Calculated properties

Formula, Space group, System, Theory, Remark, Result
InGaZnO4 (IGZO), P2/m, "silicon–vacancy complex (Si_{Ga}–V_{O}), Ga and Zn ordered in rows, charge +1, C1 but nearly Cs symmetry, local vibrational mode: the highest of 4, mainly a stretch of O-Si", DFT-r2SCAN, "its lab check passed, but had no case like this", isotopic shift Δν in the harmonic approximation (³⁰Si relative to ²⁸Si at the Si atom of the defect) -12.4 1/cm; harmonic wavenumber shift Δν for ¹⁸O-for-¹⁶O substitution at one oxygen atom 1.63 Å from the defect's silicon -21.8 1/cm
alpha-quartz silica, -, "carbon–hafnium complex (C_{Si}–Hf_{Si}), charge 0, C1 symmetry, local vibrational mode: the highest of 5, in a phonon gap", DFT-r2SCAN, "its lab check passed, but had no case like this; the structure may be metastable in r2SCAN", ¹²C→¹³C isotope shift of the harmonic frequency for the defect's C atom -15.2 1/cm
diamond cubic silicon, -, "germanium–hydrogen complex (Ge_{Si}–H_{i}), charge -1, C3v symmetry, local vibrational mode: the highest of 2, mainly a stretch of Si-H", DFT-r2SCAN, "rough, as the stretch pulls hard on its neighbours", change in harmonic wavenumber upon deuteration at the defect's H site -370.2 1/cm; H/D wavenumber ratio in the harmonic approximation on deuteration of the defect 1.398
α-gallium nitride, -, "nitrogen interstitial (N_{i}), charge 0, Cs symmetry, local vibrational mode: the 3rd highest of 4, in a phonon gap", DFT-r2SCAN, "its lab check passed, but had no case like this", ν_harm(¹⁵N) − ν_harm(¹⁴N) for isotopic substitution of the defect N -6.6 1/cm; harmonic isotopic shift on substituting ¹⁵N for ¹⁴N at a site 1.35 Å from the defect's N -4.2 1/cm
α-Al2O3, R-3c, "N on O's site next to a vacancy of Al, charge +4, C1 symmetry, local vibrational mode: the 3rd highest of 3, mainly a stretch of O-N", DFT-r2SCAN, "its lab check passed, but had no case like this", ν_harm(¹⁵N) − ν_harm(¹⁴N) for isotopic substitution of the defect N -5.0 1/cm
monoclinic hafnium oxide, -, "zirconium–oxygen complex (Zr_{Hf}–O_{i}), charge 0, at a 3-fold site of O, C1 symmetry, local vibrational mode: the only one, mainly a stretch of O-O", DFT-r2SCAN, "its lab check passed, but had no case like this", "Δω_harm (¹⁶O → ¹⁸O at the defect O) -25.2 1/cm; Δω_harm (¹⁶O → ¹⁸O, one O at 1.48 Å from the defect O) -26.1 1/cm"
m-zirconia, -, "hydrogen–oxygen complex (H_{i}–O_{i}), charge -1, C1 symmetry, local vibrational mode: the 2nd highest of 3, a bend or wag of H across its bond to O", DFT-r2SCAN, -, Δω_harm (¹⁶O → ¹⁸O at the defect O) -1.7 1/cm
cubic yttrium oxide, Ia-3, "silicon on the yttrium site (Si_{Y}), charge -1, C1 symmetry, local vibrational mode: the 2nd highest of 3, mainly a stretch of O-Si", DFT-r2SCAN, "its lab check passed, but had no case like this", isotopic shift Δν in the harmonic approximation (³⁰Si relative to ²⁸Si at the Si atom of the defect) -9.4 1/cm; harmonic wavenumber shift Δν for ¹⁸O-for-¹⁶O substitution at one oxygen atom 1.70 Å from the defect's silicon -21.0 1/cm
β-silicon nitride, P6_3/m, "carbon–carbon complex (C_{Si}–C_{Si}), charge -4, C1 but nearly Cs symmetry, local vibrational mode: the 4th highest of 5 found about its light atoms, mostly of atoms other than the defect's C and C, in a phonon gap", DFT-r2SCAN, "its lab check passed, but had no case like this; the structure may be metastable in r2SCAN; further local modes may be missing", harmonic vibrational frequency shift on substituting ¹³C for both ¹²C atoms of the defect -2.9 1/cm
anatase titanium dioxide, -, "hydrogen in an interstitial position (H_{i}), charge +1, Cs symmetry, local vibrational mode: the 2nd highest of 2, a bend or wag of H across its bond to O", DFT-r2SCAN, may lie within the host's longitudinal optical band, harmonic wavenumber shift Δν for ¹⁸O-for-¹⁶O substitution at one oxygen atom 0.98 Å from the defect's hydrogen -2.6 1/cm
2H-tungsten disulfide, -, "vacancy–hydrogen complex (V_{S}–H_{i}), 2H polytype, at the measured lattice, charge +1, C3v symmetry, local vibrational mode: the 2nd highest of 2, 2-fold degenerate", DFT-r2SCAN, -, change in harmonic wavenumber upon deuteration at the defect's H site -240.5 1/cm; H/D wavenumber ratio in the harmonic approximation on deuteration of the defect 1.409
4H-silicon carbide, -, "magnesium on the silicon site (Mg_{Si}), 4H polytype, charge -2, C3v symmetry, local vibrational mode: the 4th highest of 4, mostly of atoms other than the defect's Mg, in a phonon gap", DFT-r2SCAN, "its lab check passed, but had no case like this", harmonic isotopic frequency shift on replacing ²⁴Mg with ²⁶Mg at the defect's Mg site -1.7 1/cm; change in harmonic vibrational frequency when carbon-13 replaces one carbon-12 atom 2.09 Å from the defect's magnesium -12.5 1/cm
2H-MoS2, P63/mmc, "N on S's site next to Ta on Mo's site, 2H polytype, at the measured lattice, charge 0, Cs symmetry, local vibrational mode: the highest of 4, mainly a stretch of Ta-N", DFT-r2SCAN, -, ν_harm(¹⁵N) − ν_harm(¹⁴N) for isotopic substitution of the defect N -19.4 1/cm
zinc-blende SiGe, F-43m, "vacancy of Si next to interstitial H, an ordered alloy, charge +1, C3v symmetry, local vibrational mode: the highest of 2, mainly a stretch of Ge-H", DFT-r2SCAN, a nearby empty level may soften the modes too much; the cell may be too small, change in harmonic wavenumber upon deuteration at the defect's H site -572.6 1/cm; H/D wavenumber ratio in the harmonic approximation on deuteration of the defect 1.405
bixbyite In2O3, Ia-3, "C on O's site next to Zn on In's site, charge +3, C1 symmetry, local vibrational mode: the 2nd highest of 3", DFT-r2SCAN, "its lab check passed, but had no case like this", ¹²C→¹³C isotope shift of the harmonic frequency for the defect's C atom -28.6 1/cm; harmonic wavenumber shift Δν for ¹⁸O-for-¹⁶O substitution at one oxygen atom 1.29 Å from the defect's carbon -23.9 1/cm
zinc-blende GaP, F-43m, "vacancy of Ga next to interstitial H, charge 0, C3v symmetry, local vibrational mode: the highest of 2, mainly a stretch of P-H", DFT-r2SCAN, a nearby empty level may soften the modes too much, change in harmonic wavenumber upon deuteration at the defect's H site -673.8 1/cm; H/D wavenumber ratio in the harmonic approximation on deuteration of the defect 1.392
HfZrO4 (HZO), Pc, "tantalum–hydrogen complex (Ta_{Hf}–H_{i}), polar orthorhombic phase, Hf and Zr in alternate (001) planes, charge -2, C1 symmetry, local vibrational mode: the highest of 3", DFT-r2SCAN, -, change in harmonic wavenumber upon deuteration at the defect's H site -533.2 1/cm; H/D wavenumber ratio in the harmonic approximation on deuteration of the defect 1.406
wurtzite zinc oxide, P6_3mc, "nitrogen on the oxygen site (N_{O}), charge -1, C3v symmetry, local vibrational mode: the 2nd highest of 3, mainly a stretch of Zn-N", DFT-r2SCAN, "its lab check passed, but had no case like this", ν_harm(¹⁵N) − ν_harm(¹⁴N) for isotopic substitution of the defect N -16.9 1/cm
CuAu-I ordered InGaAs2, P-4m2, "C on As's site, In and Ga in alternate (001) planes (the real alloy is mostly random), charge -1, C2v symmetry, local vibrational mode: the highest of 3", DFT-r2SCAN, -, ¹²C→¹³C isotope shift of the harmonic frequency for the defect's C atom -20.3 1/cm
MgO (magnesium oxide), Fm-3m, "boron–sodium complex (B_{Mg}–Na_{Mg}), charge 0, Cs symmetry, local vibrational mode: the highest of 4", DFT-r2SCAN, "its lab check passed, but had no case like this", harmonic vibrational frequency shift on substituting ¹⁰B for the defect's ¹¹B 43.7 1/cm